Simulation summary

Q: What does HSE06 give for the point defect Sb(Sn) in orthorhombic Sr₂SnS₄ [#40] (remark: further charges may be stable)?
A: The transition level ε(-1/+1) measured from the VBM is 2.27 eV and the transition level ε(-1/+1) measured down from the CBM is 1.33 eV.

Q: What does HSE06 give for Fe on Al's site in Al2CS [P-4m2]?
A: The transition level ε(0/+1) measured from the VBM is 0.42 eV and the transition level ε(0/+1) measured down from the CBM is 0.77 eV.

Task: estimate the r2SCAN+rVV10 with HSE06 band edges result for I vacancy in Ag2HgI4 [P-42m].
Answer: transition level ε(-1/+1) measured from the VBM 0.96 eV and transition level ε(-1/+1) measured down from the CBM 1.07 eV

Q: What does PBE0 give for a Hf(Al)-Hf(Al) pair in α-Al₂O₃ (remark: some electrons of Hf_Al–Hf_Al(-3) may be the host's own)?
A: The transition level ε(-3/-2) measured from the VBM is 8.22 eV.

Q: What does r2SCAN with HSE06 band edges give for the point defect Tm(Zn) in chalcopyrite ZnGeAs₂ [#122] (remark: further charges may be stable; 4f levels left out)?
A: The transition level ε(0/+1) measured from the VBM is 1.03 eV and the transition level ε(0/+1) measured down from the CBM is 0.00 eV.

Q: What does r2SCAN with HSE06 band edges give for the point defect N(Se) in tetragonal Mg₂Zn₃SeS₄ [#119] (remark: further charges may be stable)?
A: The transition level ε(-1/0) measured from the VBM is 1.05 eV and the transition level ε(-1/0) measured down from the CBM is 2.48 eV.

Q: What does HSE06 give for the point defect Si(Se) in orthorhombic Mg₂SiSe₄ [#62] (crystallographic site 8d, x/a = 0.17, y/b = 0.52, z/c = 0.25) (remark: further charges may be stable)?
A: The transition level ε(-1/0) measured from the VBM is 2.01 eV, the transition level ε(-1/0) measured down from the CBM is 1.06 eV, the transition level ε(-2/-1) measured from the VBM is 2.55 eV and the transition level ε(-2/-1) measured down from the CBM is 0.52 eV.

Q: What does r2SCAN give for a V(O)-Mg(Hf) pair in m-HfO₂?
A: The transition level ε(-1/0) measured from the VBM is 3.63 eV and the transition level ε(-2/-1) measured from the VBM is 4.23 eV.

Q: What does HSE06 give for the point defect Te(Pd) in trigonal BaPdTeO₆ [#149] (remark: further charges may be stable)?
A: The transition level ε(0/+2) measured from the VBM is 2.24 eV and the transition level ε(0/+2) measured down from the CBM is 1.08 eV.

Q: What does HSE06 give for the point defect S(Tl) in triclinic Tl₂SiS₃ [#2] (2i site at (0.06, 0.11, 0.17))?
A: The transition level ε(-1/+1) measured from the VBM is 1.07 eV and the transition level ε(-1/+1) measured down from the CBM is 1.57 eV.

Task: estimate the HSE06 result for the point defect Y(Cd) in rhombohedral CdIn₄As₄Se [#160].
Answer: transition level ε(0/+1) measured from the VBM 0.43 eV and transition level ε(0/+1) measured down from the CBM 0.00 eV

Task: estimate the r2SCAN with HSE06 band edges result for the point defect B(Al) in tetragonal Cu₂AlBSe₄ [#82].
Answer: transition level ε(-2/0) measured from the VBM 2.38 eV and transition level ε(-2/0) measured down from the CBM 0.25 eV

Q: What does r2SCAN with HSE06 band edges give for the point defect K(Ba) in orthorhombic Ba₂CaF₆ [#71] (remark: further charges may be stable)?
A: The transition level ε(-1/0) measured from the VBM is 1.54 eV and the transition level ε(-1/0) measured down from the CBM is 7.11 eV.

Q: What does DD-RSH-CAM give for the point defect V(F) in monoclinic BaTi₂F₁₀ [#15] (8f site at (0.08, 0.36, 0.55)) (remark: further charges may be stable)?
A: The transition level ε(0/+1) measured from the VBM is 6.85 eV and the transition level ε(0/+1) measured down from the CBM is 2.98 eV.

Task: estimate the HSE06 result for the point defect Nb(Hf) in rhombohedral Sr₇Hf(BO₃)₆ [#148].
Answer: transition level ε(0/+1) measured from the VBM 3.14 eV, transition level ε(0/+1) measured down from the CBM 2.98 eV, transition level ε(-1/0) measured from the VBM 4.21 eV, transition level ε(-1/0) measured down from the CBM 1.91 eV, transition level ε(-2/-1) measured from the VBM 5.18 eV and transition level ε(-2/-1) measured down from the CBM 0.94 eV

Q: What does r2SCAN+rVV10 with HSE06 band edges give for the point defect Fe(Zn) in triclinic ZnIn₂Se₂S₂ [#1]?
A: The transition level ε(0/+1) measured from the VBM is 0.85 eV and the transition level ε(0/+1) measured down from the CBM is 1.33 eV.

Q: What does HSE06 give for the point defect Ba(K) in hexagonal K₂HfH₆ [#189]?
A: The transition level ε(0/+1) measured from the VBM is 4.14 eV, the transition level ε(0/+1) measured down from the CBM is 0.75 eV, the transition level ε(-1/0) measured from the VBM is 4.68 eV and the transition level ε(-1/0) measured down from the CBM is 0.21 eV.

Task: estimate the HSE06 result for Zn vacancy in ZnWO4 [P2/c].
Answer: transition level ε(+2/+3) measured from the VBM 0.56 eV and transition level ε(+2/+3) measured down from the CBM 3.83 eV

Task: estimate the HSE06 result for the point defect N(Te) in tetragonal Ga₂GeTe [#122].
Answer: transition level ε(-1/0) measured from the VBM 0.01 eV and transition level ε(-1/0) measured down from the CBM 1.12 eV

Task: estimate the r2SCAN with HSE06 band edges result for the point defect V(Bi) in kyawthuite (BiSbO₄) [#15] (remark: further charges may be stable).
Answer: transition level ε(+2/+3) measured from the VBM 0.50 eV, transition level ε(+2/+3) measured down from the CBM 3.80 eV, transition level ε(+1/+2) measured from the VBM 0.71 eV, transition level ε(+1/+2) measured down from the CBM 3.58 eV, transition level ε(-1/+1) measured from the VBM 1.44 eV and transition level ε(-1/+1) measured down from the CBM 2.85 eV

Task: estimate the r2SCAN with HSE06 band edges result for the point defect N(Zn) in trigonal MgZn₂N₂ [#164] (remark: further charges may be stable).
Answer: transition level ε(0/+3) measured from the VBM 0.42 eV, transition level ε(0/+3) measured down from the CBM 1.03 eV, transition level ε(-1/0) measured from the VBM 0.87 eV and transition level ε(-1/0) measured down from the CBM 0.58 eV

Task: estimate the r2SCAN with HSE06 band edges result for Al on Sn's site in TiSn3O8 [Immm] (site 2b at 0 0.5 0.5).
Answer: transition level ε(-1/0) measured from the VBM 0.75 eV and transition level ε(-1/0) measured down from the CBM 3.01 eV

Q: What does r2SCAN give for the point defect F(C) in 4H-SiC?
A: The transition level ε(+1/+3) measured from the VBM is 0.71 eV, the transition level ε(0/+1) measured from the VBM is 2.40 eV and the transition level ε(-1/0) measured from the VBM is 2.59 eV.

Q: What does HSE06 give for the point defect F(O) in monoclinic CaBi₂O₄ [#12] (4i site at (0.37, 0, 0.04)) (remark: further charges may be stable)?
A: The transition level ε(0/+1) measured from the VBM is 2.90 eV and the transition level ε(0/+1) measured down from the CBM is 0.02 eV.